DFT results

HISS predicts that a Si dangling bond with three O back-bonds plus an added Br atom near the interface between SiO2 and Si(110) (4.3 Å into the amorphous SiO2 from interface 2) (remark: one site in one model; shallow levels aren't counted; a lower structure may be missing) has a charge state stable for all Fermi levels in the Si band gap of 0.00 e.